First-principles data

Crystal; Theory; Bulk modulus B [GPa]; experimental value
cubic niobium carbide; r²SCAN+D4; 317; bulk modulus 311 GPa (NaCl type)